First-principles data

Q: What does r2SCAN+rVV10 give for CO2 (space group Pa-3)?
A: The elastic shear modulus is 6 GPa and the Young's modulus of elasticity is 16 GPa.
In experiments on it, the Young's modulus is 13.12 GPa (solid, 80 K).

Task: estimate the r2SCAN+rVV10 result for PNO5 (space group P21).
Answer: volume 12 Å³/atom

Q: What does r2SCAN give for FeNi3Si2 (space group Pmc2_1)?
A: The enthalpy of formation is -0.4 eV atom⁻¹.

Q: What does G₀W₀@HSE06 with spin-orbit coupling give for AsHgLi (space group Pnma) (start: HSE06)?
A: The classification margin from one-shot GW is 0.21 eV, the E_inv (G0W0, negative for inverted bands) is 0.21 eV and the lasting inversion energy E_inv at the G_0W_0 level is 0.21 eV.

Task: estimate the r2SCAN+rVV10 result for Mg5P3 (space group R-3m).
Answer: volume 19 Å³/atom

Task: estimate the HSE06 result for andalusite (Al2O5Si).
Answer: calculated band-gap energy 6.9 eV
Experimentally, Al2O5Si (Pnnm) has a band gap of 9.2 eV (andalusite, 300 K, normal-incidence specular reflectance).

Task: estimate the r2SCAN+rVV10 result for Cu3WSe5 (space group P3).
Answer: volumetric mass density 7.00 g/cm^3, energy above the lowest-energy combination of other phases 31 meV atom⁻¹, atomization energy per atom 4.11 eV atom⁻¹ and N(EF) 0.55 per eV per atom

Task: estimate the r2SCAN result for cubic Y2O3 (space group Ia-3).
Answer: volumetric mass density 5.02 g/cm^3, energy above the lowest-energy combination of other phases -552 meV atom⁻¹ and atomization energy per atom 7.22 eV atom⁻¹
In experiments on Y2O3 (Ia-3), the density is 5.03 g/cm³ (cubic, X-ray density) and the cohesive energy is 7.27 eV per atom (cubic, atomization enthalpy at 298 K, thermochemical cycle).